DFT results

rev-vdW-DF2 predicts that HCOOH* → CHOH* + O* on Ir(211) already carrying 12.8 × 10¹⁴ F adatoms/cm² (1.09 nm² cell) (remark: not checked against measurements; the layer rearranges into a higher form than its reference, and a lower one may exist) has a reaction energy (each species adsorbed separately) of 0.57 eV.

r²SCAN on r²SCAN+rVV10 geometries predicts that the reaction Si-N + HBr → Si-Br + H-N of one molecule with one Si-N bond in hydrogenated silicon-rich silicon nitride (SRN, a-SiN:H, H atomic fraction 13%) represented by Si52N56H16 (at one 1.74 Å bond picked for a low transition state and for a low product, with the attacked Si bonded to 2 N and 2 Si, and the leaving N to 1 H and 2 Si at angles of 113° and 138° to the bond) (remark: the same calculation in r2SCAN+rVV10 missed its lab check on reaction energies; the glass is a bond-switching model; the attacked bond doesn't fully break) has a reaction energy (from the free gas and the empty glass, negative if favourable) of -0.28 eV.

optB88-vdW//rev-vdW-DF2 gives CH3NCH_ads → CH3NC_ads + H_ads on silicon-terminated Mo5Si3(110) (remark: not checked against measurements) a reaction energy (each species adsorbed separately) of 0.38 eV.

RPBE//r²SCAN+rVV10 gives the ligand transfer F* + SiHCl(CH3)2 → Cl* + SiHF(CH3)2, which hands Cl to a top Al atom (originally bonded to 5 F) on α-AlF3(11-20) (1.39 nm² cell) (remark: not checked against measurements; the ligand ends on another atom) a reaction energy (from the separated reactants to the separated products) of 0.05 eV and a desorption energy of the gaseous product of -0.17 eV.

rev-vdW-DF2 predicts that HI dissociation (HI* → H* + I*) on Al/Ir-terminated IrAl(110) carrying 4.9 preadsorbed I per square nanometre (1.02 nm² cell) (remark: not checked against measurements) has a reaction energy (each species adsorbed separately) of -1.00 eV.

optB88-vdW//rev-vdW-DF2 gives the reaction HfCp(NH)Cl2* → HfCpNCl2* + H* on Hf/N-terminated HfN(100) (remark: this method puts whole depositions too far uphill) a reaction energy (each species adsorbed separately) of 0.35 eV.

r²SCAN+rVV10//rev-vdW-DF2 predicts that the transfer of one phosphorus atom from adsorbed Mo(NH3)P to the Mo/N-terminated β-Mo2N(001) surface to leave adsorbed Mo(NH3) (remark: this method puts whole depositions too far uphill) has a reaction energy (each species adsorbed separately) of 0.22 eV.

optB88-vdW//rev-vdW-DF2 predicts that SiH2Cl2* → SiHCl2* + H* on Ni/Si-terminated NiSi(111) with 1.7 preadsorbed CH2CHCH2 per nm² (1.16 nm² cell) (remark: not checked against measurements) has a reaction energy (each species adsorbed separately) of -1.27 eV.

rev-vdW-DF2//r²SCAN+rVV10 gives the reaction H2O(g) → OH* + H* (dissociative adsorption) at facing atoms of two dimer rows (bare Si and bare Si) on clean Si(001)-2×1 (2.36 nm² cell) (remark: not checked against measurements; a state with two lone dangling bonds may have a lower, spin-polarized form) a reaction energy (from the separated reactants to the product) of -2.04 eV.

r²SCAN on r²SCAN+rVV10 geometries gives the reaction Si-CH3 + HBr → Si-Br + CH4 of one molecule with one Si-CH3 bond in OSG network (SiCOH) of composition Si30C10O55H30 with a third as many CH3 groups as silicon atoms (at one 1.83 Å bond picked as typical, with the attacked Si bonded to 3 O and 1 C, and the leaving C to 3 H and 1 Si at angles of 109°, 111° and 112° to the bond) (remark: the same calculation in r2SCAN+rVV10 missed its lab check on reaction energies; the glass is a bond-switching model) a reaction energy (from the free gas and the empty glass, with the by-product removed to the gas, negative if favourable) of -0.88 eV.

RPBE//r²SCAN+rVV10 gives the etch step (*Ge)2GeBr2 + Br(g) → (*Ge)GeBr3 + *Ge• (Br• breaking the Ge-Ge back bond; once the site has reacted with 1 Br2) on Ge(100)-(2×1), with one Br on each dimer atom (1.28 nm² cell) (remark: not checked against measurements; includes the strain of a crowded layer; one ligand starts as a bridge to another atom; other bonds change too; without the halogen atom's spin-orbit coupling) a reaction energy (from the separated reactants to the product) of 0.05 eV and a reaction energy (from the separated reactants to the product, at the best site found) of -0.69 eV.

optB88-vdW//rev-vdW-DF2 gives the reaction AlH2Cl* → AlHCl* + H* on Al-terminated Ni2Al3(10-11) (remark: this method puts whole depositions too far uphill) a reaction energy (each species adsorbed separately) of 0.06 eV.

r²SCAN+rVV10 predicts that the reaction Zn-O + NH3 → Zn-NH2 + H-O of one molecule with one Zn-O bond in InGaZnO4 in non-crystalline form (at one 1.97 Å bond picked as typical, with the attacked Zn bonded to 5 O, and the leaving O to 1 Zn and 3 In at angles of 92°, 115° and 139° to the bond) (remark: this method missed its lab check on reaction energies; a learned potential made the glass; other bonds change too; the search is unsure in glasses with a metal; the attacked bond doesn't fully break) has a reaction energy (from the free gas and the empty glass, negative if favourable) of 1.43 eV.

RPBE//r²SCAN+rVV10 predicts that the etch step (*N)(*O)2Si(OH) + H2O(g) → (*N)(*O)Si(OH)2 + *OH (H2O breaking the Si-O back bond, with a neighbouring group of the surface as the proton's relay) on amorphous Si2N2O surface with 1.7 NH2/nm², 3.4 OH/nm² and 3.4 NH/nm² (at the Si that starts bonded to O at 1.62, O at 1.63, O at 1.63 and N at 1.71 Å, whose 1.63 Å bond breaks, 1.18 nm² cell) (remark: not checked against measurements; its edge-sharing tetrahedra may be unusually reactive; one patch of a glass that a learned potential made; one site of one small amorphous model; the surface is metastable, as it has a lower form) has a reaction energy (from the separated reactants to the product) of 0.57 eV.

r²SCAN+rVV10//rev-vdW-DF2 gives AlH3Cl_ads → AlH2Cl_ads + H_ads on aluminum-terminated NiAl(100) (remark: this method puts whole depositions too far uphill) a reaction energy (each species adsorbed separately) of 0.05 eV.

RPBE//rev-vdW-DF2 gives CH3OH* → CH3* + OH* on CO/Mo(110) (CO precoverage = 7.1 nm⁻²) (1.12 nm² cell) (remark: not checked against measurements) a reaction energy (each species adsorbed separately) of -1.22 eV.

RPBE//r²SCAN+rVV10 predicts that the reaction TiCl2* → TiCl* + Cl* (further dissociation; following TiCl4 → TiCl3* + Cl* and then TiCl3* → TiCl2* + Cl*; the grafted Ti is bonded to four Co of the surface) on bare Co(0001) facet (0.84 nm² cell) (remark: not checked against measurements) has a reaction energy of 0.40 eV.

rev-vdW-DF2 predicts that the reaction SiH2I2* → SiH2I* + I* on Si-terminated PtSi(011) (axes b < a < c) precovered with 4.4 PF3 per nm² (1.58 nm² cell) (remark: not checked against measurements; the layer rearranges into a lower form than its reference; an adsorbed state may be short-lived; the surface itself rearranges; the layer rearranges into a higher form than its reference, and a lower one may exist; the layer has a lower arrangement that the search missed; the search may have missed a lower arrangement of the layer) has a reaction energy (each species adsorbed separately) of -0.57 eV.

optB88-vdW//rev-vdW-DF2 predicts that the surface reaction SiI2OCH(CH3)2_ads → SiIOCH(CH3)2_ads + I_ads on Ti5Si3(0001), Si/Ti termination (remark: not checked against measurements; the program warned about an electronic state) has a reaction energy (each species adsorbed separately) of -1.38 eV.

r²SCAN on r²SCAN+rVV10 geometries predicts that the reaction Al-O + HCl → Al-Cl + H-O of one molecule with one Al-O bond in HfAl2O5 in non-crystalline form (mean over 3 typical bonds) (remark: the same calculation in r2SCAN+rVV10 missed its lab check on reaction energies; a learned potential made the glass; the search is unsure in glasses with a metal; many such bonds gave no path; at some sites the attacked bond doesn't fully break; at some sites it includes a lasting rearrangement of the glass) has a reaction energy (from the free gas and the empty glass, negative if favourable) of 2.31 eV.

optB88-vdW//rev-vdW-DF2 predicts that the reaction MoBr2* → MoBr* + Br* on Mo/Si-terminated tetragonal MoSi2(110) (remark: this method puts whole depositions too far uphill) has a reaction energy (each species adsorbed separately) of 0.54 eV.

rev-vdW-DF2 predicts that CH3CCHC(CH3)O* → CH3CCHCCH3* + O* on Al/Cu-terminated θ-CuAl2(101) (remark: not checked against measurements; the surface itself rearranges) has a reaction energy (each species adsorbed separately) of -0.97 eV.

RPBE//rev-vdW-DF2 gives the reaction HfF2* → HfF* + F* on Si-terminated HfSi(210) (axes b < c < a) (remark: this method puts whole depositions too far uphill) a reaction energy (each species adsorbed separately) of 0.63 eV.

rev-vdW-DF2//r²SCAN+rVV10 gives the reaction O-SiH2(NHtBu)* + NH2 → O-SiH(NHtBu)* + NH3 (hydrogen abstraction by a radical; following O-H* + SiH2(NHtBu)2 → O-SiH2(NHtBu)* + tBuNH2; the grafted Si is bonded to one O of the surface) on α-cristobalite SiO2(101) with 4.9 single silanols per nm² (1.63 nm² cell) (remark: not checked against measurements) a reaction energy (from the separated reactants to the separated products) of -0.95 eV, a reaction energy (from the separated reactants to the adsorbed products, before desorption) of -1.56 eV and a desorption energy of the gaseous product of 0.62 eV.

r²SCAN+rVV10//rev-vdW-DF2 gives CCCHCHCC(ads) → CCHCHCC(ads) + C(ads) on Rh(100) (remark: not checked against measurements) a reaction energy (each species adsorbed separately) of -0.11 eV.

r²SCAN+rVV10//rev-vdW-DF2 predicts that the reaction CH2C(C)O* → CHC(C)O* + H* on Al/Ru-terminated RuAl(110) (remark: not checked against measurements; the slab's lower magnetic state isn't used) has a reaction energy (each species adsorbed separately) of 0.27 eV.

r²SCAN on r²SCAN+rVV10 geometries predicts that the reaction As-Se + HF → As-F + H-Se of one molecule with one As-Se bond in amorphous As2Se3 (mean over 3 typical bonds) (remark: the same calculation in r2SCAN+rVV10 missed its lab check on reaction energies; a learned potential made the glass) has a reaction energy (from the free gas and the empty glass, negative if favourable) of 0.55 eV.

rev-vdW-DF2 predicts that the cleavage of adsorbed SiH2I2 to adsorbed SiH2I plus adsorbed I on Ni-terminated δ-Ni2Si(100) (b < a < c) precovered to 22.9 Ni per nm² (1.05 nm² cell) (remark: not checked against measurements; it may split as it lands; an adsorbed state may be short-lived) has a reaction energy (each species adsorbed separately) of -2.53 eV.

r²SCAN+rVV10 gives the reaction Cl(g) + H* → HCl(g) (abstraction by a radical) at a surface C atom on H-covered 4H-SiC(000-1) (0.98 nm² cell) (remark: not checked against measurements) a reaction energy (from the separated reactants to the separated products) of -0.19 eV.

RPBE//rev-vdW-DF2 predicts that the reaction AlH(CH3)2* → AlH(CH3)* + CH3* on Al-terminated Al3Ta(110) precovered with 3.6 N(CH3)2 per nm² (1.4 nm² cell) (remark: this method puts whole depositions too far uphill; an adsorbed state may be short-lived) has a reaction energy (each species adsorbed separately) of -0.80 eV.

r²SCAN+rVV10//rev-vdW-DF2 gives the reaction BH3* + F* → BH2* + HF* on Ru(0001) precovered with 11.8 F per nm² (1.02 nm² cell) (remark: not checked against measurements; an adsorbed state may be short-lived) a reaction energy (each species adsorbed separately) of -0.89 eV.

optB88-vdW//rev-vdW-DF2 predicts that CH2OH(ads) → CHOH(ads) + H(ads) on clean Si-terminated ZrSi2(021), axes c < a < b (remark: not checked against measurements) has a reaction energy (each species adsorbed separately) of 0.46 eV.